DFT results

Calculations on trigonal ordered WS0.75Se1.25 (P3m1, No. 156) with PBE+D3(BJ) yield a lattice parameter along the a axis of 3.231 Å and a c of 25.05 Å.

Calculations on trigonal ordered W0.75Mo0.25Se1.5Te0.5 (P3m1, No. 156) with rev-vdW-DF2 yield a lattice parameter along the a axis of 3.360 Å and a c of 26.65 Å.

Calculations on Pb substituting for In in GaInN2 (P3m1) (1 in 9) with DFT-LDA yield a lattice parameter along the a axis of 3.327 Å, a c of 5.492 Å, an average distance from the dopant site to its 4 nearest neighbors of 2.180 Å and an atomic volume change ΔΩ/Ω_0 of 1.237 %.

Calculations on hexagonal ordered Si0.5Sn0.5 (P-6m2, No. 187) with r2SCAN meta-GGA yield a lattice parameter along the a axis of 4.232 Å and a c of 6.994 Å.